First-principles data

crystal; case; functional; remark; result
a-As-Se-Ga (36 at.% Se and 28 at.% Ga, balance As); -; r²SCAN+rVV10; "a learned potential made the glass; this method failed its lab check; its conductivities tend to be low"; harmonic (Allen-Feldman) thermal conductivity at 600 K 0.221 W/m·K
amorphous Si2N2O; Ni on Si's site, mean over sites; HSE06; "this method failed its lab check in oxides; a learned potential made the glass"; "(+1/0) defect level above the top of the valence band 0.25 eV; (+1/0) defect level below the bottom of the conduction band 4.43 eV; (0/−1) defect level above the top of the valence band 1.23 eV; (0/−1) defect level below the bottom of the conduction band 3.46 eV; (−1/−2) defect level above the top of the valence band 2.26 eV; (−1/−2) defect level below the bottom of the conduction band 2.42 eV"